First-principles data

Formula & Symmetry & System & Theory & Remark & Result \\
\hline
θ-Al2O3 & - & complex formed by a Mg substitutional on Al and a Hf substitutional on Al, energetically preferred configuration in each charge state & HSEsol & not checked against measurements & donor level (+/0) above Ev 0.09 eV; pressure coefficient of ε(+1/0) − EV -7 meV/GPa; d[EC − ε(+1/0)]/dP 52 meV/GPa \\
O vacancy in the interface region of nitrided SiO2 on Si(001) & - & within a-SiO2, 2.7 Å beyond interface 1, first shell of 2 Si & HSE06 & one site in one model; this method missed its lab check & a_iso (29Si, atom with the most spin, q = +1) -907.7 MHz \\
the reaction RuCl2(CO)3* → RuCl(CO)3* + Cl* on Ru/Si-terminated CsCl-type RuSi(110) precovered with 16.5 Ru per nm² & - & 0.97 nm² cell & optB88-vdW//rev-vdW-DF2 & the same calculation in rev-vdW-DF2 missed its lab check on clean surfaces' barriers; the program warned about an electronic state; an adsorbed state may be short-lived; it may split as it lands; no saddle, as the path falls straight to the products; further bonds break past the saddle & maximum energy along the proposed reaction path, relative to the adsorbed reactant 0.02 eV \\
the reaction iPr-dad* → CH3CH(CH2)NCHCHNCH(CH3)CH3* + H* on Al-terminated NiAl(100) & - & iPr-dad: 1,4-diisopropyl-1,4-diazabutadiene & harmonic transition-state theory on RPBE//rev-vdW-DF2 & - & log10 k_fwd (s⁻¹) at 200 °C -0.6; log10 k_fwd (s⁻¹) at 300 °C 1.7; log10 k_fwd (s⁻¹) at 400 °C 3.4; log10 of the reverse rate coefficient in s⁻¹ per surface site at 300 °C, for unit coverages of the reacting species -3.3; log10 of the fraction of gas-phase collisions with the surface that lead to reaction at 300 °C -0.3 \\
isolated Cr atom on suspended defect-free single-layer 2H-MoS2, strained 4% biaxially in tension & - & - & HSE06+rVV10 on r2SCAN+rVV10 geometries & not checked against measurements; assumes that the spin changes freely & permeation barrier across the sheet, referenced to the landing site 1.95 eV \\
Ga at the coincidence interface of Cu(111) with bcc Ta(110) & - & one solute atom per 0.78 nm², matched at 14:10 surface cells, rotated by 10.2°, Ta strained by 3.1% and -2.7% & r2SCAN & not checked against measurements; an idealized interface, with no sites tried inside the Ta; the conductor would break within itself first & energy of segregation to the free tantalum fracture surface from substitutional solution in bulk copper (negative when exothermic) -0.06 eV \\
CF2 adsorbed on H-terminated diamond(111) (one H per surface C) & - & molecularly adsorbed at 1.14 per nm² & r2SCAN+rVV10 & - & d_min(C_ads···H_surf), nonbonded 2.34 Å; largest Δd(C-F) on adsorption 0.004 Å \\
an O vacancy with added N near the interface of amorphous HfO2 on monolayer WS2 & - & 1.1 Å into the amorphous HfO2 from interface 1 & HSE06+D3(BJ) & one site in one model; the defect moves or rebonds away from this site; a lower structure may be missing; not checked against measurements & passivation reaction energy (exothermic negative), exchanging atoms with N2 gas molecules, Fermi level at mid-gap of monolayer WS2 2.40 eV; passivation reaction energy (negative if exothermic) from NH3, releasing 3/2 H2 (Fermi level at mid-gap of monolayer WS2) 3.52 eV \\
NbAl3 & I4/mmm & Fe substitutional on Al, lowest-energy inequivalent site, rich limits bounded by the elemental phases or spontaneous vacancy formation, competing compounds not considered & r2SCAN & not checked against measurements & heat of solution of bulk iron at the Nb-rich limit 0.52 eV; heat of solution of bulk iron at the Al-rich limit 1.16 eV \\
Cu & Fm-3m & V-N pair (V on Cu's site and interstitial N), 108-site supercell & PBEsol on rescaled r2SCAN geometries & not checked against measurements & binding energy of the lowest-energy configuration found (positive = attractive) 1.580 eV \\
Si2Cl6 on the GaN(0001) surface with 3/4 ML NH2 and 1/4 ML NH3 on the top Ga atoms & - & molecularly adsorbed at 0.95 per nm² & HSE06-D3//r2SCAN+rVV10 & not checked against measurements; the slab has an unscreened polarization field; at best metastable, as a reacted form is lower in r2SCAN+rVV10 & E_slab+ads − E_slab − E_ads,free -0.61 eV \\
amorphous InGaZnO4 of low density (5.24 g/cm³) & - & Ga atom (neighbours O at 1.80 and 1.83 Å; H at 1.90 Å; nearest metal Zn at 2.83 Å; 1.9 Å from the defect) with the most spin in its sphere at an O vacancy holding one H (charge 0; as H on metal; the missing O was bonded to 2 Ga and 1 Zn; nearest metals Ga at 2.1 Å, Ga at 2.5 Å, Zn at 2.7 Å, Ga at 3.4 Å and In at 3.4 Å) & r2SCAN & a learned potential made the glass; this form is never the stable one in HSE06 & s contribution to the local spin moment in the PAW sphere 0.170 electrons; p spin population ρp inside the atom's PAW sphere 0.124 electrons; nd↑ − nd↓ in the atom's PAW sphere 0.004 electrons \\
hydroxylated rutile SnO2(110) with 4.7 terminal and 4.7 bridging OH per nm² & - & surface O atom (bonded to H and Sn, and to Zn of the adsorbate; donating an H bond to O; 0.1 Å above the adsorbate-free surface's top heavy atom) beside the adsorbed product of the step O-ZnEt* + H2O → O-Zn(OH)* + C2H6 (earlier: ZnEt2 binds at O-H and loses Et as C2H6), adsorption density 0.78 nm⁻² & r2SCAN ΔSCF on r2SCAN+rVV10 geometries & its lab check passed, but had no case like this; the product may have lower forms & binding energy Eb of the oxygen 1s level with respect to the vacuum level of the surface without adsorbates (calibrated to one measured line) 537.12 eV; O 1s BE shift from the substrate signal 1.12 eV; O 1s CLS in the initial-state approximation, relative to the substrate peak 0.09 eV; core-hole screening contribution to the O 1s BE shift relative to the substrate signal 1.03 eV \\
a-In–Ga–Zn–O with cation ratio In:Ga:Zn = 3:2:1 & - & Zn atom (with a share of the trapped electrons; neighbours O at 2.01, 2.09 and 2.11 Å; nearest metal Ga at 2.65 Å; 1.59 Å from the defect) at an O vacancy (charge 0; the missing O was bonded to 1 In, 1 Ga and 1 Zn; nearest metals Zn at 1.6 Å, Ga at 1.6 Å, In at 2.2 Å, Ga at 3.2 Å and Ga at 3.7 Å) & LAK on r2SCAN geometries & such values missed their lab check; a learned potential made the glass & ⁶⁷Zn NQCC (C_Q) -20.3 MHz; quadrupole asymmetry parameter η 0.77 \\
Ru at the Σ3(111)[1-10] coherent twin boundary in fcc Ir & - & dopant on Ir site, 3.12 dopant atoms/nm² & r2SCAN + Landauer transport & this method missed its lab check on pure metals' clean boundaries; the solute hardly binds there; the solute's site lies off the boundary plane; may not be converged & additional specific resistance due to the solute 0.0196 fΩ m²; areal resistance 0.117 fΩ m²; mean electron reflectivity 18.2 %; Landauer conductance per unit area 1.549 ×10¹⁵ S/m² \\
amorphous gallium zinc oxide with an atomic Ga:Zn ratio of 1:1 & - & O atom (bonded to 1 Ga and 2 Zn; 2.84 Å from the defect) at an O vacancy holding one H (charge -1; as H on metal; the missing O was bonded to 1 Ga and 3 Zn; nearest metals Ga at 1.8 Å, Zn at 2.6 Å, Zn at 2.6 Å, Zn at 2.7 Å and Ga at 2.8 Å) & LAK on r2SCAN geometries & such values missed their lab check; a learned potential made the glass; metals trap two of the electrons; includes a lasting rearrangement of the glass & ¹⁷O NMR quadrupolar coupling parameter C_Q 3.28 MHz \\
ordered Hf0.5Zr0.5O2 & P-1 & Ag substitutional on Hf, chemically ordered alloy & HSE06 & - & d_min(Ag–O), q = -3 2.26 Å; displacement of Ag from the lattice site in charge state -3 0.11 Å \\
isolated slab with 6 metal-atom layers built from bulk antipolar Pbca ZrO2 in the (100) orientation & - & indexed with a = 10.1 Å, b = 5.3 Å, c = 5.1 Å, 2 × (O → NH) per 27 Å² on each surface & PBEsol on r2SCAN+rVV10 geometries & not checked against measurements; the bare film is only metastable & ΔE per O → NH substitution vs. the bare slab (NH3 in, H2O out, negative if favorable) 0.800 eV \\
dried amorphous SiO2, with strained, exposed Si and 1.4 free OH per nm² & - & reaction O-H* + WF6 → O-WF5* + HF (first ligand exchange), calculated in a cell of 1.45 square nanometers & HSE06-D3(BJ)//r2SCAN+rVV10 & one patch of a glass that a learned potential made & computed thin-slab band gap with surface states for the starting surface 6.90 eV; energy of the slab's highest occupied state with respect to vacuum prior to reaction -8.95 eV; E_LUMO of the slab vs. vacuum (before the step) -2.05 eV; computed electronic gap of the thin slab model with its surface states in the TS structure 3.99 eV; computed electronic gap of the thin slab model with its surface states following the reaction and release of any volatile product 4.31 eV; slab HOMO energy vs. vacuum after reaction (any gas-phase product removed) -8.97 eV \\
GaAlAs2 (P-4m2) with Mg on 12.5% of the Al sites (1.4×10²¹ cm⁻³) & - & ordered alloy, periodic array of neutral dopants, at the undoped r2SCAN lattice, no spin-orbit coupling & LAK on r2SCAN geometries & not checked against measurements & E_VBM − EF 0.245 eV; Fermi level position below the conduction band minimum 2.007 eV \\
the aqueous cleavage of the Si-O bond of Si(OH)3-OH by water (helped by ethylenediamine) & - & 3 further explicit waters, etchant at 1 mol/L, associative path & B3LYP-D4/C-PCM & this method missed its lab check & rise in G at 25 °C evaluated between the same two points as the ωB97M-V barrier 47.6 kJ mol⁻¹ \\
3C-SiC & F-43m & native C interstitial, total magnetization (μB): 0 for q = +2, 1 for q = +1 & r2SCAN + one-dimensional multiphonon theory with HSE06 coupling & the carrier changes its orbital on the way; from an extrapolated curve; other routes probably dominate; such values missed their lab check badly, and real capture can be far faster & direct MPE electron capture cross section at 300 K (initial charge +2) 8.9e-19 cm² \\
freestanding (001)-oriented monoclinic Hf0.5Zr0.5O2 (P21/c) thin film with a thickness of 6 cation layers & - & Hf and Zr in alternate planes, 2×1 cell, bare, doped with 1 Ti for Hf per 53 Å² cell, dopants in the outermost cation layer at the face with the lower vacuum level before doping & LDA on r2SCAN+rVV10 geometries & not checked against measurements; includes a lasting rearrangement of the host & solution energy relative to rutile TiO2 and monoclinic HfO2 -0.694 eV per Ti; dopant-induced change in the vacuum energy difference across the slab (surface with higher E_vac before doping minus the opposite surface) -0.32 eV \\
Cu diffusion in bulk Rh & - & - & PBEsol & the same calculation in r2SCAN missed its lab check & relative energy of substitutional Cu, referenced to the most stable Cu state there 0.00 eV; energy of substitutional Cu paired with an Rh-site vacancy, relative to the lowest-energy Cu state there 2.03 eV \\
a-In–Ga–Zn–O with cation ratio In:Ga:Zn = 1:3:6 & - & O atom (bonded to 2 Ga and 1 Zn; 3.74 Å from the defect) at interstitial H (charge +1; as a hydroxyl; nearest metals Ga at 2.5 Å, Zn at 2.6 Å, In at 3.0 Å, Zn at 3.0 Å and Zn at 3.1 Å) & r2SCAN & such values missed their lab check; a learned potential made the glass & ¹⁷O NMR quadrupolar coupling parameter C_Q 5.32 MHz; quadrupole asymmetry parameter η 0.50 \\
uncoated θ-TaN(0001) whose outermost layer is Ta & - & ordered monolayer of the amine C10H6F17N (R-NH2 → RNH2*, R = 1H,1H,2H,2H-perfluorodecyl) & optB88-vdW on rev-vdW-DF2 geometries & not checked against measurements; the uncoated surface has a lower, rebuilt form; a small difference, which magnifies errors & grafting energy per additional molecule between grafting densities of 2.69 and 3.36 nm⁻² (negative = favourable) -2.7 eV; grafting energy per additional molecule between grafting densities of 3.36 and 3.84 nm⁻² (negative = favourable) -2.1 eV \\
amorphous HfO2 with 6.7 F atoms/nm² & - & surface Hf atom (bonded to 5 O and F, and to F of the adsorbate; 3.2 Å below the adsorbate-free surface's top heavy atom) beside reacted F2 (split into 2 × F (on Hf)), adsorption density 0.84 nm⁻² & r2SCAN on r2SCAN+rVV10 geometries & one small patch, and a learned potential made the glass; the surface is metastable, as it has a lower form; other products may be lower & net Bader charge of the hafnium atom in the ground state 2.70 e; final-state Bader charge of Hf, including the core-hole charge 2.87 e \\
aqueous deprotonation with ligand loss [La(C2H6O7P2)(H2O)6]⁺ → [La(C2H5O7P2)(H2O)5] + H2O + H⁺ & - & ligand, in any protonation state: 1-hydroxyethane-1,1-diphosphonate & ωB97M-V/SMD//B3LYP-D4 with 12 explicit outer waters & this method missed its lab check; the method's mean absolute error on like measurements is 1.6 log units & −log Ka at 25 °C 7.4; standard reaction free energy ΔG° at 25 °C 42.2 kJ mol⁻¹ \\
Si2N2O & Cmc21 & Bi substitutional on Si, energetically preferred configuration in each charge state & HSE06 & a doubtful state; the supercell may bias an open shell's anisotropy; not checked against measurements & (0/-1) charge transition level above the VBM at -1.5% hydrostatic volume change 2.544 eV; (0/-1) charge transition level above the VBM at +1.5% hydrostatic volume change 2.426 eV; (0/-1) charge transition level above the VBM at -2% biaxial strain in the (001) plane 2.712 eV; (0/-1) charge transition level above the VBM at +2% biaxial strain in the (001) plane 2.359 eV; ε(0/-1) − E_VBM under [100] uniaxial stress at -1% strain 2.536 eV; ε(0/-1) − E_VBM under [100] uniaxial stress at +1% strain 2.417 eV \\
reaction Ru(Me-amd)(CO)* → Ru(Me-amd)* + CO* on Al/Ru-terminated RuAl(110) & - & Me-amd: N,N'-dimethylacetamidinate & optB88-vdW//rev-vdW-DF2 & this method puts whole depositions too far uphill & ΔrE for separately adsorbed species -0.19 eV \\
solid C16H41N3Si3 (SMILES CC(C)N=C(N(C(C)C)[Si](C)(C)C)N([Si](C)(C)C)[Si](C)(C)C) & - & molecular crystal, space group P-1, Z = 2 in the primitive cell & rev-vdW-DF2 & this method missed its lab check on differences between like compounds & ΔZPVE (solid → vapor) -0.6 kJ mol⁻¹ \\
hexafluorobutadiene adsorbed on fluorinated anatase TiO2(101), with 5.2 terminal F and 5.2 bridging F per nm² & - & coverage 0.86 per nm², intact & rev-vdW-DF2//r2SCAN+rVV10 & not checked against measurements; the gap nearly closes, so it's sensitive to the cell and method & E_slab+ads − E_slab − E_ads,free -0.31 eV \\